First-principles data

We ran SCAN on LiCaMg2 (space group P4/mmm) (biaxially strained by +2.4% in the (001) plane) and found that its average DOS within approximately ±0.2 eV of the Fermi level is 0.519 states/eV per atom and its mean biaxial stress (tension positive) is 1.064 GPa. When Mn3Sn (space group P6_3/mmc) (NSP calculation) is calculated with DFT (PBE), the average DOS within approximately ±0.2 eV of the Fermi level is 2.613 states/eV per atom and the E − EFM (FM-initialized reference) is 277.5 meV per Mn atom. We ran DFT-LDA on Ni3Sn2Bi2 (space group C2/m) and found that its average DOS within approximately ±0.2 eV of the Fermi level is 0.466 states/eV per atom. When NaLiSc2Te4 (space group P4/mmm) is calculated with r2SCAN meta-GGA (remark: doubtful), the average DOS within approximately ±0.2 eV of the Fermi level is 0.082 states/eV per atom.